Mo<sub>2</sub>CoB<sub>2</sub> (molybdenum cobalt boride) in No. 71 ((110) top surface, current along [1-11], single crystal with fully diffuse surfaces) was studied in r²SCAN + a Boltzmann size-effect model (remark: not checked against measurements; its bulk resistivity comes from a calculation that missed its lab check), where its resistivity at 295 K for a film thickness of 5 nm equals 35.4 μΩ-cm, its resistivity at 295 K for a film thickness of 10 nm equals 29.2 μΩ-cm and its resistivity at 295 K for a film thickness of 20 nm equals 26.1 μΩ-cm.
Within PBE0-D3(BJ)//ωB97X-D3(BJ), the gas-phase reaction RuO4 + SiCl(OSiH3)3 → RuO3(OSi(OSiH3)3)Cl (second reactant: a molecular model of a chloride; surface modeled: silica) (remark: not checked against measurements; a species has a lower, rearranged form) is found to have a ΔH<sub>rxn</sub> at 298 K of 82.1 kJ mol⁻¹.
Within DFT (PBEsol), wurtzite Al<sub>0.67</sub>Sc<sub>0.33</sub>N alloyed with Mg at 8.33% of the metal sites and O at 8.33% of the non-metal sites (stress-free, one quasi-random Al28Sc16Mg4N44O4 cell, uniform polarization reversal through the layered hexagonal structure) is found to have a ½ΔP on switching, c-axis component of 97.2 μC/cm2.
Within r²SCAN+SOC, AuITe<sub>2</sub> in No. 51 (r2SCAN structure, axes b < c < a) (remark: without dispersion, so weakly bound layers or chains may lie too far apart; its Fermi surface is small, so slight doping could change this greatly) is found to have a Fermi velocity averaged over the Fermi surface of 3.94 ×10⁵ m/s.
Within r²SCAN+rVV10//rev-vdW-DF2, WOI<sub>4</sub>* → WI<sub>4</sub>* + O* on the Si-terminated tetragonal WSi<sub>2</sub>(112) surface (remark: the same calculation in rev-vdW-DF2 missed its lab check; the surface itself rearranges; only an estimate, as no saddle converged) is found to have an E<sub>a</sub> from the adsorbed reactant of 0.74 eV and a transition-state energy referenced to the vapour-phase reactant of -3.37 eV.
Within PBE0-D3(BJ) on r²SCAN+rVV10 geometries, the reaction Hf-O + H2O → Hf-OH + H-O of one molecule with one Hf-O bond in amorphous Hf2Si2O5N2 (at the bond with the lowest transition state found) (remark: barely checked against measurements; a learned potential made the glass; probably about 0.2 eV too low, to judge by coupled cluster on molecules; the search is unsure in glasses with a metal; the attacked bond doesn't fully break) is found to have an energy barrier relative to the most stable pre-reaction complex at the bond of 0.83 eV.
Within CCSD(T)//PBE0-D3(BJ), the gas-phase reaction Ru(CO)4(OH2) → Ru(CO)4 + H2O is found to have a bond dissociation enthalpy at 298 K of 26.3 kJ mol⁻¹.
The P–Mg complex (P<sub>Si</sub>–Mg<sub>Si</sub>) in α-quartz O<sub>2</sub>Si in No. 154 (charge 0, spin 1/2, about C1 symmetry, nucleus: Mg with 4 O at 1.83 to 1.99 Å, part of the defect, 1.99 Å from the atom with the most spin) was studied in PBEsol on HSE06 geometries (remark: HSE06, which gave the structure, may spread the hole too far; the isotropic part lacks core polarization), where its ²⁵Mg isotropic hyperfine coupling constant equals 3.41 MHz and its axial component b of the ²⁵Mg hyperfine tensor (A<sub>∥</sub> = A<sub>iso</sub> + 2b) equals -0.11 MHz.
Within optB88-vdW//rev-vdW-DF2, the reaction Ni(Me-amd)2(g) + 5 AlH3(N(CH3)3)(g) → NiAl3(s) + 2 AlH2(Me-amd)(g) + 5 N(CH3)3(g) + 11/2 H2(g) (Me-amd: N,N'-dimethylacetamidinate) (remark: this method missed its lab check, putting depositions too far uphill) is found to have an electronic energy change of the reaction, ΔE of -3.13 eV, a free energy of reaction, ΔG<sub>r</sub>, at 200 °C and a partial pressure of 1 bar for each gas of -7.36 eV, a free energy of reaction, ΔG<sub>r</sub>, at 300 °C and a partial pressure of 1 bar for each gas of -8.17 eV and a free energy of reaction, ΔG<sub>r</sub>, at 400 °C and a partial pressure of 1 bar for each gas of -8.99 eV.
SrTiO<sub>3</sub> in the perovskite structure with 1 Na and 1 F substituting for Sr and O, respectively, per 4 f.u. (lowest arrangement found, stress-free, space group Cm) was studied in r²SCAN+rVV10 (remark: not checked against measurements), where its average length of the bonds to strontium equals 2.697 angstrom, its minimum Sr bond distance d<sub>min</sub> equals 2.550 angstrom, its effective co-ordination number of strontium equals 10.8, its maximum displacement of strontium atoms from their ideal sites equals 0.20 angstrom, its average length of the bonds to sodium equals 2.685 angstrom and its minimum Na bond distance d<sub>min</sub> equals 2.478 angstrom.
HCO(ads) → CH(ads) + O(ads) on Ir(111) at an O precoverage of 7.8 nm⁻² (1.03 nm² cell) was studied in r²SCAN+rVV10//rev-vdW-DF2 (remark: the same calculation in rev-vdW-DF2 missed its lab check on clean surfaces' barriers), where its E<sub>a</sub> from the adsorbed reactant equals 1.95 eV, its transition-state energy relative to the separately adsorbed products equals 1.17 eV and its transition-state energy relative to that on the clean surface, both referenced to the gas phase equals 1.33 eV.
the gas-phase reaction [Bi(OH)3]2 → 2 Bi(OH)3 was studied in a collision-limit estimate on ωB97M(2)//PBE0-D3(BJ) (remark: not checked against measurements), where its log₁₀ of the upper-bound high-pressure-limit rate coefficient in s⁻¹ at 200 °C equals 9.4, its log₁₀ of the upper-bound high-pressure-limit rate coefficient in s⁻¹ at 300 °C equals 11.2 and its log₁₀ of the upper-bound high-pressure-limit rate coefficient in s⁻¹ at 400 °C equals 12.4.
polar orthorhombic Hf<sub>0.5</sub>Zr<sub>0.5</sub>O<sub>2</sub> with Ti substituting for 6.25% of the cations ((111) film at +2% biaxial strain, one quasi-random Hf15Zr15Ti2O64 cell, uniform polarization reversal through the tetragonal structure) was studied in r²SCAN+rVV10 (remark: this method missed its lab check; real films switch at far lower fields), where its forward intrinsic coercive field (maximum-slope estimate from the switching path) equals 10.4 MV/cm and its E<sub>c</sub>,int from the path's maximum slope, backward direction equals 10.3 MV/cm.
Within RPBE on rescaled r²SCAN geometries, a free-standing 0.41 nm thick (010) film of TiSi2 in Fddd (with a the shortest axis and c the longest, 6 atomic layers, both faces Si-terminated and cut 0.72 Å above the next Ti layer, 300 K, current along [10-1]) (remark: not checked against measurements; partly reconstructed from the ideal cut; very sensitive to the Fermi level) is found to have a ballistic conductance divided by width (G<sub>b</sub>/W) of 1.37 G₀/nm, an area-normalized ballistic conductance of 0.255 ×10¹⁵ S/m², a ratio of ballistic conductance per cross-sectional area to that of the bulk of 0.443 and a (σ/τ)/(σ/τ)_bulk at equal constant τ of 0.177.
Within transition-state theory on r²SCAN+rVV10, the reaction Mo(NtBu)2(NMe2)2 → Mo(NtBu)2(NMe2)* + NMe2* (Mo(NtBu)2(NMe2)2 = bis(tert-butylimido)bis(dimethylamido)molybdenum) at a full inhibitor layer of trimethoxy(propyl)silane (bound by Si(nPr)(OMe)3 → SiC5H13O2* + CH2O* + ½ H2; 2.0 per nm²) on clean (110) surface of molybdenum (1.54 nm² cell, gas at 10 Pa) (remark: not checked against measurements; the inhibitors move aside, over an unknown barrier; with estimated vibrations) is found to have an Arrhenius parameter E<sub>a</sub> for the rate constant from the adsorbed state at 250 °C of 2.53 eV, a log10 of the pre-exponential factor for the reaction from the adsorbed state in s⁻¹ at 250 °C of 8.5, a decadic logarithm of the rate coefficient in s⁻¹ for reaction out of the adsorbed state at 250 °C of -15.9 and a log10 of the gross forward rate per site in s⁻¹ at 250 °C, not corrected for the reverse reaction of -24.0.
A F-on-As substitution in cubic AsGa (charge +1, spin 1/2, about Cs symmetry, nucleus: Ga with 3 As at 2.45 to 2.48 Å, with the most spin) was studied in HSE06 hybrid DFT (remark: this charge is never the stable one; the isotropic part lacks core polarization), where its gallium-69 hyperfine parameter along the principal axis of weakest coupling equals 1427 MHz, its intermediate-magnitude principal value of the ⁶⁹Ga hyperfine tensor equals 1429 MHz and its principal value of A(⁶⁹Ga) with the greatest magnitude equals 1666 MHz.
wurtzite AlN alloyed with Mg and Hf at 4.17% and 4.17% of the cation sites, respectively (stress-free, one quasi-random Al44Mg2Hf2N48 cell) was studied in r²SCAN+rVV10, where its piezoelectrically stiffened longitudinal sound velocity along the c axis equals 10.09 km s⁻¹.
The reaction BuSH → C4H9S* + H* (by C-H scission; BuSH = butanethiol) on clean NiSi(010) facet (space group No. 62 in the Pnma setting, shortest lattice vector b) (1.13 nm² cell, gas at 10 Pa) was studied in transition-state theory on rev-vdW-DF2//r²SCAN+rVV10 (remark: this method missed its lab check on sticking probabilities; the slab has a lower form; with estimated vibrations), where its decadic logarithm of the rate coefficient in s⁻¹ for reaction out of the adsorbed state at 250 °C equals 3.3.
Within RPBE ΔSCF on r²SCAN+rVV10 geometries, a Si atom (bonded to N and 3 C; one of 2 alike) of intact adsorbed SiMe3(NHSiMe3) on Ru(0001) slab with an ordered (2×2) overlayer of O adatoms in threefold hcp positions (¼ monolayer) (coverage 0.99 per nm²) (remark: its lab check passed, but had no case like this; the hole is probably overscreened in this small cell) is found to have a Si 2p3/2 BE (vs. E<sub>F</sub>, one-point calibration to experiment) of 100.52 eV.
β-Ga2O3 (C2/m) with Ta on 8.33% of the Ga sites (3.2×10²¹ cm⁻³) (periodic array of neutral dopants, site beside 6 O, at the undoped r2SCAN lattice, no spin-orbit coupling) was studied in HSE06 on r²SCAN geometries (remark: not checked against measurements; dopant states pin the Fermi level, so the carrier count is an estimate), where its total magnetic moment per dopant equals 1.34 μ_B, its Ta magnetic moment equals 0.96 μ_B and its magnetic moment μ<sub>NN</sub> on the neighbors of Ta equals -0.01 μ_B.
An O atom (bonded to 3 In and 1 Zn; 2.53 Å from the defect) at an O vacancy (charge +2; the missing O was bonded to 2 In and 1 Zn; nearest metals In at 2.3 Å, Zn at 2.3 Å, In at 2.7 Å, Zn at 2.8 Å and Zn at 2.9 Å) in amorphous indium-zinc oxide (1:3 In:Zn) was studied in r2SCAN meta-GGA (remark: such values missed their lab check; a learned potential made the glass), where its nuclear quadrupole coupling constant C_Q of ¹⁷O equals 1.89 MHz and its η (EFG) equals 0.84.
Within r²SCAN with semicore states, an In atom (bonded to 5 O at 2.06 to 2.28 Å) (the higher in coupling of 2 such) in amorphous In<sub>2</sub>O<sub>3</sub> (defect-free, quenched sample 4) (remark: such values missed their lab check, which had only other elements; a learned potential made the glass) is found to have a ¹¹⁵In quadrupolar coupling constant C_Q of 282 MHz.
Within r2SCAN meta-GGA, an O-O dimer formed by self-trapped holes (peroxide, defect charge +2) in an amorphous oxide with cation ratio In:Ga:Zn = 2:1:1 (Fermi level at the conduction band minimum, against the perfect film) (remark: a learned potential made the glass; not checked against measurements, and a related check on crystals missed) is found to have a standard deviation over sites at the top of the valence band of the formation energy (charge +2) of 0.30 eV.
the gas-phase reaction Si(nPr)(OMe)3 + HF → Si(nPr)F(OMe)2 + MeOH was studied in CCSD(T)//PBE0-D3(BJ) (remark: not checked against measurements), where its enthalpy of reaction at 298 K equals -40.7 kJ mol⁻¹.
perovskite BaZrO3 with 2 Ca for Ba in 8 formula units (one quasi-random cell, stress-free, space group Pmm2, pseudocubic axes a ≤ b ≤ c, single domain at 0 K and fixed strain) was studied in DFT-LDA (remark: the same calculation in r2SCAN+rVV10 missed its lab check; the perovskite cell's tilts and polarity may come from its cation order; the cell is polar, so this may be a frozen ferroelectric's response), where its ⟨ε<sub>s</sub>⟩ equals 44.9, its static relative permittivity along the a axis equals 50.5, its static ε<sub>r</sub> along b equals 42.9 and its static permittivity ε<sub>c</sub> equals 41.4.
Within CCSD(T)//ωB97X-D3(BJ), the gas-phase ion-pair formation e⁻ + ZrF(OH)3 → ZrF(OH)2⁺ + OH⁻ + e⁻ (remark: not checked against measurements) is found to have a thermodynamic threshold energy at 0 K of 10.56 eV.
scission of surface-bound RhCl(CO) into surface-bound RhCl and CO on Rh(111) predosed with I to 4.0 atoms/nm² (1.01 nm² cell) was studied in r²SCAN+rVV10//rev-vdW-DF2 (remark: the same calculation in rev-vdW-DF2 missed its lab check on clean surfaces' barriers; the barrier may be too high, as the path starts above the reactants' lowest state; the saddle has no imaginary mode on a rigid slab; the slab's lower magnetic state isn't used), where its E<sub>a</sub> from the adsorbed reactant equals 0.68 eV, its transition-state energy relative to the separately adsorbed products equals 0.49 eV and its transition-state energy relative to that on the clean surface, both referenced to the gas phase equals 0.52 eV.
The vacancy–F complex (V<sub>Si</sub>–F<sub>C</sub>) in 4H-CSi (on the hexagonal site of Si and the quasi-cubic site of C, net spin 1 μB at charge -2 and 0 μB at charge -3, in a metastable form at charge -3) was studied in HISS (remark: such values missed their lab check), where its vertical photoionization energy for electron emission from charge state -3 equals 0.91 eV and its vertical emission energy for recombination of a valence band hole with the defect in charge state -3 equals 2.78 eV.
A C atom (in C4H10Al; bonded to 2 H, C and Al; one of 2 alike) of reacted AlEt3 (split into C4H10AlCl (with Cl from the slab, with no bond to the surface) and C2H5 (on Si)) on Cl/Si(100)-(2×1) (1 ML, one Cl per dimer atom) (coverage 0.85 per nm²) was studied in r²SCAN ΔSCF on r²SCAN+rVV10 geometries (remark: its lab check passed, but had no case like this; other products may be lower), where its C 1s BE (vs. E<sub>vac</sub> of the adsorbate-free surface, one-point calibration to experiment) equals 288.37 eV.
gamma-Nb4N3 in I4/mmm (r2SCAN structure) was studied in r2SCAN meta-GGA, where its Fermi velocity averaged over the Fermi surface equals 6.58 ×10⁵ m/s.
The reaction [C6H6N]* + Hf(MeCp)2Me2 → Me* + [C6H6N]Hf(MeCp)2Me (Hf(MeCp)2Me2 = dimethylbis(methylcyclopentadienyl)hafnium) at a full inhibitor layer of aniline (bound by aniline + OH* → C6H6N* + H2O; 4.2 per nm²) on amorphous HfO2 with 6.7 OH per nm² (1.19 nm² cell) was studied in r²SCAN+rVV10 (remark: not checked against measurements; a higher saddle may lie on the way; from a constrained structure, not a true saddle; one patch of a glass that a learned potential made), where its TS energy relative to separated reactants equals 1.58 eV.
gaseous MoCp2Br (name: bromobis(cyclopentadienyl)molybdenum) was studied in binary-encounter-Bethe (BEB) theory on Hartree-Fock orbitals with an ωB97M-V threshold (remark: not checked against measurements; its ionization threshold is unsure; Hartree-Fock's electronic state may differ from DFT's), where its 50 eV total electron ionisation (EI) cross-section equals 29.9 Å², its 70 eV total electron ionisation (EI) cross-section equals 31.1 Å², its 100 eV total electron ionisation (EI) cross-section equals 30.0 Å², its 200 eV total electron ionisation (EI) cross-section equals 23.5 Å², its 500 eV total electron ionisation (EI) cross-section equals 13.6 Å² and its 1000 eV total electron ionisation (EI) cross-section equals 8.24 Å².